Computed values

At the DFT-r2SCAN level, the (100) face of CuCoGe2 [Pmn2_1, No. 31] (3.5 Å film) shows a density of states within about 0.2 eV of the Fermi energy of 0.862 states/eV per atom.
At the DFT-PBEsol level, the (11-20) face of WSiC2 [P6_3mc, No. 186] (7.8 Å film) shows a density of states within about 0.2 eV of the Fermi energy of 0.294 states/eV per atom.
At the DFT (LDA) level, NbTaCN [P3m1, No. 156] shows a density of states within about 0.2 eV of the Fermi energy of 0.400 states/eV per atom and a mean magnitude of the group velocity on the Fermi surface of 4.553 10⁵ m/s.
At the LDA (VWN) level, the (11-20) face of AlSc2 [P6_3/mmc, No. 194] (4.9 Å film) shows a density of states within about 0.2 eV of the Fermi energy of 1.928 states/eV per atom.
At the DFT-PBE level, the (100) surface of TaWMo [I4mm] (7.9 Å film) shows a density of states within about 0.2 eV of the Fermi energy of 1.081 states/eV per atom.
According to PBE+D3(BJ), a sheet of Nb2CS2 [R-3m] (3 layers) has a density of states within about 0.2 eV of the Fermi energy of 0.303 states/eV per atom.
At the r2SCAN+rVV10 level, the (111) face of In [Im-3m, No. 229] (14.3 Å film) (remark: doubtful) shows a density of states within about 0.2 eV of the Fermi energy of 0.397 states/eV per atom.
At the DFT-PBEsol level, the (100) face of anti-rutile Ti2N (4.9 Å film) shows a density of states within about 0.2 eV of the Fermi energy of 1.498 states/eV per atom.
According to DFT-PBE, the (100) surface of W2MoSi6 [C2/m] (5.9 Å film) has a density of states within about 0.2 eV of the Fermi energy of 0.475 states/eV per atom.
At the DFT (LDA) level, CoFe [Cmmm] shows a density of states within about 0.2 eV of the Fermi energy of 1.114 states/eV per atom, a mean magnitude of the group velocity on the Fermi surface of 3.077 10⁵ m/s, a spin polarization near the Fermi level of -54.54 % and a highest spin moment of any atom of 2.424 Bohr magnetons. Measurements on Fe0.5Co0.5 (alloy) find an ordered moment of 2.9 μB (for Fe, neutron diffraction).
At the DFT-r2SCAN level, L12 CuAu3 (remark: doubtful) shows a density of states within about 0.2 eV of the Fermi energy of 0.320 states/eV per atom.
According to PW91, the (010) face of NbTiGe2 [Cmmm, No. 65] (9.4 Å film) has a density of states within about 0.2 eV of the Fermi energy of 0.676 states/eV per atom.